Crystal; Symmetry; Case; Method; Remark; Result
nickel(II) selenite; Pnma; neutral Se vacancy (V(Se)), cell size N_atoms = 40; r²SCAN+rVV10; not the ground state; calculated HOMO-LUMO gap 0.111 eV
Cd2OS; Cm; Se substituting for S (site 1 of 2), 25% Se; PBEsol; -; calculated HOMO-LUMO gap 0.000 eV
Ag3 Cu3 P2 S8; P1; Pb atom occupying an Ag lattice site (Pb(Ag)) (site 3 of 3), 1 out of 6; r²SCAN+rVV10; -; calculated HOMO-LUMO gap 0.308 eV
carborundum; P3m1; Cu atom occupying a Si lattice site (Cu(Si)) (site 5 of 5), 1 out of 35; HISS; -; "calculated HOMO-LUMO gap 1.648 eV; net spin magnetization integrated over the cell 3 μ_B; maximum local spin moment 0.524 μ_B"
Pb4 S3 Se2 Sn1; Cm; Cl atom occupying a Se lattice site (Cl(Se)) (next to 6 Pb), 1 out of 6; PBEsol; -; calculated HOMO-LUMO gap 0.000 eV
Ge7 Si5; Pm; neutral Si vacancy (V(Si)) (site 4 of 5), cell size N_atoms = 24; HSE06; -; calculated HOMO-LUMO gap 0.000 eV
Al1 Ga2 In3 Sb6; Pmm2; Sn atom occupying a Sb lattice site (Sn(Sb)) (site 5 of 6), 1 out of 12; SG4; -; calculated HOMO-LUMO gap 0.000 eV
As2 Cs1 K1 P1; Fmmm; S atom occupying an As lattice site (S(As)), 1 out of 12; HSE06; -; "calculated HOMO-LUMO gap 0.506 eV; net spin magnetization integrated over the cell 1 μ_B; maximum local spin moment 0.129 μ_B"
Sr7H12Cl2; P-6; Na substituting for Sr (3-fold site), 1 in 14; DD-RSH-CAM; -; "calculated HOMO-LUMO gap 0.000 eV; net spin magnetization integrated over the cell 1 μ_B; maximum local spin moment 0.032 μ_B"
Ga3BP4; P-4m2; Sn substituting for Ga (site 2 of 2), 1 in 12; HSE06; -; calculated HOMO-LUMO gap 0.000 eV
Sr2CuF6; Cmce; Li substituting for Cu, 1 in 4; DD-RSH-CAM; -; "calculated HOMO-LUMO gap 4.779 eV; net spin magnetization integrated over the cell 2 μ_B; maximum local spin moment 0.916 μ_B"
In2PAs; Pmn21; -; PBEsol; -; calculated HOMO-LUMO gap 0.000 eV
Ge3 Si2 Sn1; P6_3mc; -; TPSS; -; calculated HOMO-LUMO gap 0.000 eV
Ca1 Mg5 P4; P-3m1; neutral P vacancy (V(P)) (next to 7 Mg), cell size N_atoms = 40; HSE06; -; calculated HOMO-LUMO gap 0.000 eV
Ta3Nb5P8; Amm2; -; PBEsol; -; calculated HOMO-LUMO gap 0.000 eV
In3AlNP3; R3m; neutral P vacancy (site 2 of 6), 48-atom cell; HSE06; -; calculated HOMO-LUMO gap 0.000 eV